DFT results

Ni on Ga's site in β-Ga2O3 [C2/m] (octahedral Ga site, charge +1, no free-carrier scattering, 1e20 defects/cm³, averaged over directions) was studied in r2SCAN + T-matrix and Boltzmann transport (remark: this method missed its lab check on dopants that give free carriers; the defect's scattering is probably a little low; the change in the bonds probably reaches beyond the atoms calculated), where its k$_{L}$ (T = 200 K) equals 28.6 W m-1 K-1, its k$_{L}$ (T = 400 K) equals 12.8 W m-1 K-1 and its k$_{L}$ (T = 600 K) equals 8.33 W m-1 K-1.

Within r2SCAN + T-matrix and Boltzmann transport, the Sb$_{\mathrm{Te}}$ defect in zinc-blende ZnTe (N$_{defect}$ = 1e20 cm^-3, charge state -1, free-carrier scattering omitted) (remark: this method missed its lab check on dopants that give free carriers; the defect's scattering is probably a little low; the change in the bonds probably reaches beyond the atoms calculated) is found to have a k$_{L}$ (T = 200 K) of 27.2 W m-1 K-1, a k$_{L}$ (T = 400 K) of 12.3 W m-1 K-1 and a k$_{L}$ (T = 600 K) of 7.45 W m-1 K-1.

Co on Si's site in 3C-SiC [F-43m] (neutral, 1 unpaired electron, 1e20 defects/cm³) was studied in r2SCAN + T-matrix and Boltzmann transport (remark: this method missed its lab check; leaves out scattering by the defect's spin or reorientation; rough, as its spin state depends on the k-points; rough, as a distortion around the defect is nearly unstable), where its k$_{L}$ (T = 200 K) equals 87.4 W m-1 K-1, its k$_{L}$ (T = 400 K) equals 80.5 W m-1 K-1 and its k$_{L}$ (T = 600 K) equals 66.4 W m-1 K-1.

The Fe$_{\mathrm{i}}$ defect in wurtzite gallium(III) nitride (1 × 10^20 defects per cm^3, each with charge +1 and 3 unpaired electrons, no scattering by free carriers, mean over crystal directions) was studied in r2SCAN + T-matrix and Boltzmann transport (remark: this method missed its lab check on dopants that give free carriers; the defect's scattering is probably a little low; leaves out scattering by the defect's spin or reorientation), where its k$_{L}$ (T = 200 K) equals 148 W m-1 K-1, its k$_{L}$ (T = 400 K) equals 82.0 W m-1 K-1 and its k$_{L}$ (T = 600 K) equals 60.0 W m-1 K-1.